DFT (r2SCAN) predicts that a Si-on-Zr substitution adjacent to a Sc-on-Zr substitution in monoclinic ZrO₂ (net charge -1 e) (remark: such values missed their lab check) has an initial-state O 1s binding-energy shift from the perfect crystal (one atom 1.2 Å from the defect's centre) of 0.12 eV, an initial-state O 1s binding-energy shift from the perfect crystal (one atom 1.4 Å from the defect's centre) of 0.09 eV, an initial-state O 1s binding-energy shift from the perfect crystal (one atom 2.4 Å from the defect's centre) of -0.25 eV, an initial-state O 1s binding-energy shift from the perfect crystal (one atom 2.5 Å from the defect's centre, the lower in value of 2 sorts there) of -0.41 eV, an initial-state O 1s binding-energy shift from the perfect crystal (one atom 2.5 Å from the defect's centre, the higher in value of 2 sorts there) of 0.32 eV and an initial-state O 1s binding-energy shift from the perfect crystal (one atom 2.9 Å from the defect's centre, the lower in value of 2 sorts there) of -0.16 eV.
DFT (r2SCAN) predicts that a suspended (100)-oriented film, 0.69 nm in thickness, of NbAs (space group No. 109) (4-atomic-layer slab, ordered O adsorption on the top side at a coverage of 2.4 × 10¹⁴ atoms/cm²) (remark: a slightly lower magnetic state may exist) has a density of states at the Fermi level (per atom of the conductor) of 0.644 states/(eV atom).
r2SCAN with a full core hole gives an O atom (neighbours Ga at 1.88 Å (which has 4 O), Ga at 1.96 Å (5 O), Ga at 2.03 Å (5 O), In at 2.33 Å (6 O)) in amorphous In-Ga oxide (In:Ga = 1:2) (defect-free, quenched sample 3, 1 eV broadening, energy scale calibrated to ZnO's measured peak) (remark: not checked against measurements; a learned potential made the glass) a peak cross-section of the O K-edge absorption (1st of 3 peaks) of 1.82 Mb, a peak cross-section of the O K-edge absorption (2nd of 3 peaks) of 0.80 Mb and a peak cross-section of the O K-edge absorption (3rd of 3 peaks) of 0.46 Mb.
ωB97M-V/SMD//B3LYP-D4 gives the NH₃-assisted Ge-Si hydrolysis step in aqueous etching of SiGe (modeled by the Ge(SiH₃)₂(OH)-SiH₃ cluster) (3 additional explicit water molecules, 1 M etchant, associative mechanism) (remark: this method missed its lab check; the change with temperature is unreliable; ωB97M-V's barriers for Ge and SiGe are far above those from measured etch rates) a Gibbs energy barrier at 80 °C (largest rise from the reactants or any minimum reached first) of 137.2 kJ/mol and a log10 of the Eyring rate per bond in s⁻¹ (80 °C, 1 mol/L of etchant) of -7.4.
LAK on r2SCAN geometries gives an O atom (bonded to 2 Ga and 2 Zn; to 2 Ga and 1 Zn without the defect; 3.94 Å from the defect) at an O vacancy with one H 2.8 Å away (charge -1; as H on metal; the missing O was bonded to 1 Ga and 2 Zn; the metals nearest to the vacant site are Zn at 1.5 Å, Ga at 1.6 Å, Zn at 1.9 Å, Zn at 3.2 Å and Zn at 3.5 Å) in amorphous Ga-Zn oxide (Ga:Zn = 1:5) (remark: such values missed their lab check; a learned potential made the glass; metals trap two of the electrons, and in HSE06 such forms are almost never as stable as charge +1) a quadrupole coupling C_Q of ¹⁷O of 2.93 MHz.
HSE06//r2SCAN+rVV10 gives the removal of one surface atom as H2O(g) on initially bare α-quartz SiO2(0001), closed by siloxane bridges, after adsorbing 4.9 HF per nm² (1.44 nm² cell) (remark: not checked against measurements; a rebuilt layer, which a real surface needn't reach; an upper bound) a removal energy (at the easiest site found, with any ligands taken from the surface) of 1.25 eV.
hybrid DFT (HSE06) gives a near-interface V_N–F defect in the Al₂SiO₅/GaN(0001) stack (depth 1.5 Å in the GaN, Ga-polar (0001) face against Al₂SiO₅, interface 1) (remark: one site in one model; its depth differs with its charge; this method missed its lab check) a transition level above valence band of GaN (+2/0) of 2.28 eV.
r2SCAN on HSE06 geometries gives a Si-on-Al substitution adjacent to a Si-on-Al substitution in sapphire (Al₂O₃) (charge -1, spin 1/2, about C3 symmetry, nucleus: Al with 6 O at 1.84 to 2.03 Å, 3.16 Å from the atom with the most spin, mean of 3 alike) (remark: this charge is never the stable one; the isotropic part lacks core polarization) an isotropic ²⁷Al hyperfine coupling a of 7.78 MHz and an axial ²⁷Al hyperfine coupling b (A∥ = a + 2b) of 0.74 MHz.